PBEsol+D3 run on SrCaS2 [R-3m] finished: directionally averaged hole effective mass (harmonic mean) = 0.465 m_e
r2SCAN run on MgIn2PbCl6 [R3] finished: directionally averaged hole effective mass (harmonic mean) = 2.511 m_e, C11 = 30.40 GPa, C12 = 40.10 GPa, C13 = 18.44 GPa, C33 = 13.17 GPa